With r2SCAN, we obtain for Nb₂SrO₆ [P6₃/mcm] an average Bader volume of Sr of 18.3 Å3, an average Bader volume of Nb of 8.9 Å3 and an average Bader volume of O of 15.7 Å3.
Calculations on Y₈As₃S₄ [C2/m] with r2SCAN yield an average Bader volume of Y of 18.2 Å3, an average Bader volume of As of 33.1 Å3 and an average Bader volume of S of 28.2 Å3.
With r2SCAN, we obtain for CoDyC₂ [Amm2] an average Bader volume of Dy of 14.2 Å3, an average Bader volume of Co of 12.2 Å3 and an average Bader volume of C of 10.5 Å3.
Calculations on Bi₅TiLa₃ [P6₃/mcm] with r²SCAN+rVV10 yield an average Bader volume of La of 23.9 Å3, an average Bader volume of Ti of 13.1 Å3 and an average Bader volume of Bi of 36.2 Å3.
Calculations on AgPd₅Sc₃ [P6₃/mcm] with r2SCAN yield an average Bader volume of Sc of 10.3 Å3, an average Bader volume of Pd of 20.6 Å3 and an average Bader volume of Ag of 18.4 Å3.
Calculations on PbCdCoO4 [Imma] with r²SCAN+U yield an average Bader volume of Pb of 13.9 Å3, an average Bader volume of Cd of 17.6 Å3, an average Bader volume of Co of 9.5 Å3 and an average Bader volume of O of 13.4 Å3.
Calculations on TaSnGaO₆ [P3̄1c] with r2SCAN yield an average Bader volume of Ga of 6.8 Å3, an average Bader volume of Sn of 10.0 Å3, an average Bader volume of Ta of 8.8 Å3 and an average Bader volume of O of 12.3 Å3.
With r2SCAN, we obtain for Y3ScSi2 [Immm] an average Bader volume of Y of 18.5 Å3, an average Bader volume of Sc of 17.6 Å3 and an average Bader volume of Si of 36.2 Å3.